Calculated properties

amorphous HfO2 with 6.7 OH per nm², reaction O-H* + Mo(PhEt)2 → O-Mo(PhEt)(PhEt·H)* (Mo(PhEt)2 = bis(ethylbenzene)molybdenum), 1.19 nm² cell, gas at 10 Pa by transition-state theory on r2SCAN+rVV10 (remark: this method missed its lab check on sticking probabilities; a lower path may exist; crowded by its periodic images; one patch of a glass that a learned potential made) -> Arrhenius activation energy of the reaction from the adsorbed state (250 °C) 1.50 eV, log10 of the prefactor of the reaction from the adsorbed state in s⁻¹ (250 °C) 11.9, log10 of the rate constant of the reaction from the adsorbed state in s⁻¹ (250 °C) -2.6, log10 of the reverse rate constant in s⁻¹ (250 °C) 3.3, log10 of the forward rate per site in s⁻¹, ignoring the reverse reaction (250 °C) -4.0